compound & symmetry & system & lab value & theory & remark & result \\
\hline
intermetallic Fe$_3$Co$_2$Ni (110) surface & P4/mmm & film 6.1 angstroms in thickness & - & GGA-PBEsol & doubtful & spin polarization P close to the Fermi level -52.44 % \\
Pb3STe2 & I4/mmm & (100) surface, 11.1 Å film & - & GGA-PBE & doubtful: it includes the strain energy of another functional's geometry & surface energy σ 0.22 J/m2 \\
intermetallic W$_5$Mo$_2$ (110) surface & C2/m & film 12.9 angstroms in thickness & - & GGA-PBEsol & - & mean nearest-neighbour (NN) spacing 2.641 Å; distance between the top and bottom atomic planes of the slab 11.94 Å; shortest interatomic contact 2.507 Å \\
ordered ZnSe$_{0.5}$Te$_{0.25}$S$_{0.25}$ & I-42m & - & - & SevenNet-l3i5 (machine-learned potential) & - & V/N 24.1 Å3/atom \\
intermetallic Ni$_3$Al$_5$ & C2/m & - & - & GGA-PBEsol & - & near-Fermi-level density of states (DOS, window half-width ≈ 0.4 eV) 0.404 states/eV per atom \\
ruthenium (10-10) surface & - & film 11.6 angstroms in thickness & - & LDA & - & mean nearest-neighbour (NN) spacing 2.594 Å; distance between the top and bottom atomic planes of the slab 9.827 Å; shortest interatomic contact 2.579 Å \\
tin iridium oxide SnIrO$_4$ & I4$_1$md & - & - & MACE-MPA-0 (machine-learned potential) & - & bulk modulus B$_0$ 191 GPa \\
Y$_3$InP$_3$N & P4/mmm & - & - & SevenNet-0 (machine-learned potential) & - & bulk modulus B$_0$ 91 GPa \\
Ta2PdS6 & C2/m & sheet, 1 layer & - & PBE+D3(BJ) & - & ΔH$_f$ -0.86 eV atom⁻¹ \\
Cd$_2$ZnSTe$_2$ & P3m1 & - & - & GGA-PBEsol & - & computed min. direct gap 0.228 eV \\
lutetium niobium selenide LuNbSe$_4$ & P-6m2 & -1% biaxial strain in the (0001) plane & - & vdW-DF-cx & doubtful & near-Fermi-level density of states (DOS, window half-width ≈ 0.4 eV) 0.765 states/eV per atom \\
WGe2 & I4/mmm & (001) surface, 4.1 Å film & - & SevenNet-0 (machine-learned potential) & - & surface energy σ 0.69 J/m2 \\
dinickel boride (101) surface & I4/mcm & film 4.8 angstroms in thickness & - & r²SCAN & - & near-Fermi-level density of states (DOS, window half-width ≈ 0.2 eV) 0.475 states/eV per atom \\
thorium tungsten boride ThWB$_4$ & Cmmm & substitutional molybdenum on the tungsten site, site fraction 1/4 & - & GGA-PBEsol & - & near-Fermi-level density of states (DOS, window half-width ≈ 0.4 eV) 0.320 states/eV per atom \\
WAl12 & Im-3 & (001) surface, 7.5 Å film & - & GGA-PBEsol & - & surface energy σ 1.31 J/m2 \\
ordered Mg$_{0.5}$Zn$_{0.5}$F$_2$ & Cmmm & - & - & GGA-PBE & doubtful & lowest zone-center optical phonon frequency (negative if imaginary) 79.77 cm⁻¹ \\
tantalum niobium carbide TaNb$_2$C$_3$ & P-3m1 & (10-10) surface, film 5.4 angstroms in thickness & - & GGA-PBEsol & - & work function Φ 4.07 eV \\
zinc germanium nitride (11-20) surface & R3m & film 9.7 angstroms in thickness & - & rVV10 & - & electron affinity 5.34 eV \\
ordered PdTe$_{0.5}$Se$_{1.5}$ & P2$_1$ & free-standing 2D crystal, 1L & - & PBE+rVV10L & doubtful & ionization energy 5.19 eV \\
zinc-blende GaN & F-43m & P substituting for N, 1 in 27 & undoped GaN (zincblende, F-43m): band gap 3.3 eV (low temperature) & GGA-PBEsol & - & computed width of the largest electronic gap close to E$_F$ 1.260 eV; computed occupied-unoccupied gap 1.260 eV \\
indium yttrium aluminum nitride InYAl$_2$N$_4$ & P3m1 & (11-20) surface, film 8.5 angstroms in thickness & - & GGA-PBE & - & ionization energy 4.36 eV \\
ordered In$_{0.5}$Al$_{0.25}$Ga$_{0.25}$Sb & I-42m & - & - & GGA-PBEsol & - & ΔH$_f$ -0.08 eV atom⁻¹ \\
HP3-silicon disulfide (110) surface & - & film 10.0 angstroms in thickness & - & GGA-PBE & - & mean nearest-neighbour (NN) spacing 2.095 Å; distance between the top and bottom atomic planes of the slab 9.827 Å; shortest interatomic contact 1.951 Å \\
aluminum monoselenide & C2/m & free-standing 2D crystal, layer count 2 & - & r2SCAN+D3(BJ) & - & ionization energy 5.20 eV \\